| Crystal | Symmetry | System | Method | Result |
|---|---|---|---|---|
| Ba4CaO5 | I4/mmm | +0.8% biaxial strain parallel to (100) | PBE | lattice constant c 27.73 Å; density 5.279 g/cm³; mean distance to the nearest neighbour 2.576 Å; shortest distance from Ba to its first shell of neighbours 2.562 Å; longest distance from Ba to its first shell of neighbours 3.133 Å; strain normal to the (100) plane -0.521 % |
| IrCo2Ga3 | P4/mmm | P = 9 GPa | PBE | density of states within about 0.2 eV of the Fermi level 0.384 states/eV per atom; spin polarisation near the Fermi level 26.18 %; largest spin moment on one atom 0.308 μB |
| SnPbS2 | Imma | - | MACE-MPA-0 (machine-learned potential) | energy relative to the P4/mmm order -0.267 meV/atom |
| Li8SiGeO8 | Amm2 | uniaxially strained by +0.8% along [010] | PBE | hole mass (harmonic mean over directions) 2.665 m_e |